First-principles data

Ag8SnSe6 (1 1 0) [No. 31], Se-terminated, with Ag, Ag and Ag beneath, from the bulk band edges by hybrid DFT (HSE06) => IP 5.84 eV
Ag2O3 (0 1 0) [No. 43], O-terminated, with Ag beneath, from the bulk band edges by DFT (r2SCAN) => IP 6.82 eV